Calculated properties

With r2SCAN+rVV10, we obtain for La1 O2 Te1 Y1 (I4mm, tetragonal) a formation enthalpy of -3.31 eV atom⁻¹.